{"compound": "monoclinic HfO2", "space_group": "P21/c", "system": "Pb on Hf's site, charge +1, spin 1/2, about C1 symmetry, nucleus: Pb with 7 O at 2.10 to 2.35 Å, part of the defect, 2.35 Å from the atom with the most spin", "method": "HSE06 hybrid DFT", "remark": "the isotropic part lacks core polarization", "Fermi-contact hyperfine coupling of ²⁰⁷Pb [MHz]": -60.1, "b for ²⁰⁷Pb (A∥ = a + 2b) [MHz]": -5.40}